Calculated properties

formula & system & theory & remark & result \\
\hline
zinc-blende GaAs & zinc-vacancy pair (Zn(Ga)–Vac(Ga)), at the global minimum of its migration energy profile & PBEsol & the pair may not be bound; a rival form or path lies close; the same calculation in r2SCAN missed its lab check & relaxation volume ΔV_rel of the -4 charge state, Fermi energy at the valence band edge -17.6 Å³; ΔV_rel (q = -4, EF = EC) -86.1 Å³ \\
cubic GaP & tellurium-vacancy pair (Te(P)–Vac(Ga)), charge -1, spin 1/2, about Cs symmetry, nucleus: Ga with 4 P at 2.33 to 2.39 Å, 5.88 Å from the atom with the most spin, mean of 2 alike & DD-PBE0 on HSE06 geometries & the isotropic part lacks core polarization & isotropic hyperfine parameter a(⁶⁹Ga) 18.8 MHz; axial hyperfine coupling constant b of ⁶⁹Ga (with A∥ = a + 2b) 3.85 MHz \\
thermal ALD of CuAl2 on Al/Cu-terminated θ-CuAl2(101) from Cu(hfac)(cod), then Al(N(CH3)2)3, then H2 & doses: 10 Pa for 2 s then 100 Pa for 10 s then 100 Pa for 10 s, with 5 s purges, cod: 1,5-cyclooctadiene, hfac: hexafluoroacetylacetonate & a mean-field microkinetic model on rev-vdW-DF2 (worse than guessing on published processes) & this model missed its lab check; the precursor already loosens a ligand as it lands; the model has no sink for the precursor's carbon, so any that stays limits growth; saturation is unsure, as dense layers rebuild the surface; no growth of CuAl2, with solid C favoured; that may be false, as this functional puts deposition too far uphill; the co-reactant alone keeps depositing its own metal & net Al deposition per ALD cycle at 200 °C 0.00 atoms/nm²; net Cu deposition per ALD cycle at 200 °C 0.00 atoms/nm²; net Al deposition per ALD cycle at 300 °C 0.43 atoms/nm²; net Cu deposition per ALD cycle at 300 °C 0.034 atoms/nm² \\
amorphous In-Zn oxide (In:Zn = 1:1) & In atom (bonded to 4 O; 3.90 Å from the defect) at an O vacancy holding two H (charge 0; as two H on metals; the missing O was bonded to 3 In; nearest metals In at 1.9 Å, In at 2.3 Å, In at 2.4 Å, Zn at 3.2 Å and Zn at 3.3 Å) & LAK on r²SCAN geometries & such values missed their lab check, which had only other elements; a learned potential made the glass; includes a lasting rearrangement of the glass & C_Q(¹¹⁵In) -304 MHz \\
the reaction NH3* → NH2* + H* on Rh(211) precovered with 1.7 (Cp) per nm² & 1.78 nm² cell & RPBE//rev-vdW-DF2 & the search may have missed a lower arrangement of the layer & barrier height from the adsorbed reactant to the transition state 0.91 eV; reverse barrier height, Eb,rev, from products at infinite separation on the surface 1.31 eV \\
a-In–Ga–Zn–O with cation ratio In:Ga:Zn = 2:3:1 & H atom (of a hydroxyl; nearest O at 0.973 and 2.18 Å; its O has Zn at 2.08 Å (which has 5 O), In at 2.23 Å (6 O), In at 2.28 Å (7 O)) at interstitial H (charge +1; as a hydroxyl; nearest metals Zn at 2.5 Å, In at 2.7 Å, Zn at 2.7 Å, In at 2.8 Å and Ga at 3.1 Å) & r²SCAN & such values missed their lab check, which had only other elements; a learned potential made the glass; includes a lasting rearrangement of the glass & C_Q(²H) 0.275 MHz; asymmetry parameter of the nuclear quadrupole interaction 0.03 \\
the transition state for diffusion of H into the Si-terminated TaSi2(10-12) surface & the most weakly bound atom of an adsorbed layer of 9.8 H atoms/nm² (10 per cell), with the others left on the surface, between its most stable site on the surface and that up to 2.15 Å deep & rev-vdW-DF2 & - & vertical position of H above the clean surface's outermost atoms -1.22 Å; H–Si nearest-neighbour distance 1.67 Å; H–Ta nearest-neighbour distance 1.83 Å; distance from H to its nearest H neighbor in the adlayer 3.03 Å; Bader net atomic charge Q(H) -0.57 e \\
H-terminated Si0.5Ge0.5(100)-(2×1) with one H per dimer atom & etch step (*Si)2(*SiH)GeH → the surface without it + GeH2(g) (GeH2 leaving, with its neighbour's H), at the Ge that starts bonded to H at 1.54, Si at 2.40, Si at 2.41 and Si at 2.44 Å, whose 2.41 Å bond breaks, whose 2.40 Å bond breaks, whose 2.44 Å bond breaks, 1.22 nm² cell & RPBE//r²SCAN+rVV10 & not checked against measurements; one random arrangement of the alloy & reaction energy (to the separated products, at the best site found) 5.05 eV \\